hybrid DFT (HSE06) predicts that KRb3SeSO6 in P3m1 has a calculated Eg of 5.59 eV. MACE-MPA-0 (machine-learned potential) gives ZrRuFeSn in F-43m (ε_[110] = +1.6%, uniaxial) an E_strained − E_unstrained of 2.913 meV atom⁻¹ and a uniaxial normal stress (compression negative) of 3.595 GPa.